Calculated properties

Q: What does hybrid DFT (HSE06) give for Li3ErSc2Se6 in No. 12 (remark: 4f levels left out)?
A: The calculated least direct gap is 2.77 eV.

Q: What does GW (G₀W₀@r2SCAN) give for HfZrO4 in No. 2?
A: The calculated least direct gap is 5.87 eV, the quasiparticle weight at valence top is 0.77, the quasiparticle weight at conduction bottom is 0.82, the calculated band gap with spin-orbit coupling is 5.81 eV and the calculated least direct gap with spin-orbit coupling is 5.87 eV.

Q: What does hybrid DFT (HSE06) give for C12H12O6P2 in P21/c?
A: The calculated least direct gap is 3.89 eV and the calculated band gap with spin-orbit coupling is 3.83 eV.

Task: estimate the hybrid DFT (HSE06) result for K2LiAsF6 in No. 225.
Answer: calculated least direct gap 6.30 eV, calculated band gap with spin-orbit coupling 5.85 eV and calculated least direct gap with spin-orbit coupling 6.28 eV

Task: estimate the hybrid DFT (HSE06) result for Ba2Ag2ZnO2Se2 in No. 139.
Answer: calculated least direct gap 1.43 eV and calculated band gap with spin-orbit coupling 1.34 eV

Task: estimate the hybrid DFT (HSE06) result for C14H18N4O4 in No. 14.
Answer: calculated least direct gap 4.88 eV and calculated band gap with spin-orbit coupling 4.88 eV

Task: estimate the DFT (r2SCAN) result for CsK4GaO4 in No. 61.
Answer: calculated least direct gap 3.00 eV

Q: What does hybrid DFT (HSE06) give for Tc(SO4)2 in C2/c?
A: The calculated least direct gap is 3.72 eV.

Task: estimate the hybrid DFT (HSE06) result for Li6Cr2O7 in P-1.
Answer: calculated least direct gap 2.78 eV

Task: estimate the hybrid DFT (HSE06) result for LiAsBr4 in No. 15.
Answer: calculated least direct gap 3.41 eV and calculated band gap with spin-orbit coupling 3.28 eV

Q: What does hybrid DFT (HSE06) give for C10H14N2O6 in No. 5?
A: The calculated least direct gap is 4.46 eV and the calculated band gap with spin-orbit coupling is 4.44 eV.

Q: What does hybrid DFT (HSE06) give for KNiU2S4 in No. 63?
A: The calculated least direct gap is 0.70 eV.

Q: What does hybrid DFT (HSE06) give for Ca2LaMoO6 in No. 2?
A: The calculated least direct gap is 1.76 eV.

Q: What does hybrid DFT (HSE06) give for PaHSe2 in No. 160?
A: The calculated least direct gap is 2.35 eV, the calculated band gap with spin-orbit coupling is 1.86 eV and the calculated least direct gap with spin-orbit coupling is 2.10 eV.

Q: What does hybrid DFT (HSE06) give for Na3Np2SbTe6 in No. 12?
A: The calculated least direct gap is 1.94 eV.

Task: estimate the hybrid DFT (HSE06) result for Sr3Mn2Cu2Sb4 in No. 164.
Answer: calculated least direct gap 1.42 eV